NbO2 (niobium dioxide) (C2/m, #12), (20-1) slab, outermost layer O, subsurface Nb and O by DFT-r2SCAN => workfunction 2.78 eV
orthorhombic chromium monoboride(111) surface, outermost layer B, subsurface Cr by DFT-r2SCAN => workfunction 5.04 eV; vs expt.: CrB (Cmcm): work function 3.03 eV (298 K)
B6Nb5(021) surface (Cmmm, #65), outermost layer Nb, subsurface Nb and B by DFT-r2SCAN => workfunction 3.35 eV
Ta2AlC MAX phase (P63/mmc), (0001) surface, ending in Ta over C by DFT-r2SCAN => workfunction 5.05 eV
GaO6RhSr3(01-12) surface (R-3c, #167), outermost layer a half layer of SrGa, subsurface O by DFT-r2SCAN => workfunction 3.47 eV
FeNiSb2Ti2(01-12) surface (R3m, #160), outermost layer 2 Sb, subsurface FeNi by DFT-r2SCAN => workfunction 4.62 eV
Ag3AuSr2(20-1) surface (Cm, #8), outermost layer SrAg, subsurface Au by DFT-r2SCAN => workfunction 2.62 eV
Ge2Pd2Y(101) surface (I4/mmm, #139), outermost layer a half layer of Y, subsurface Pd by DFT-r2SCAN => workfunction 3.64 eV
B2C2Lu(100) surface (P4/mbm, #127), outermost layer B, subsurface C by DFT-r2SCAN => workfunction 5.81 eV
O6P2Sb(110) surface (Cmcm, #63), outermost layer SbO, subsurface O by DFT-r2SCAN => workfunction 3.97 eV
Heusler Cu2InTi(110) surface (Fm-3m, #225), outermost layer Cu2InTi, subsurface Cu2InTi by DFT-r2SCAN => workfunction 4.70 eV
Cu2ZnGaTe4 (I-42m), (101) surface, ending in Zn over Te by r2SCAN+rVV10 => workfunction 4.46 eV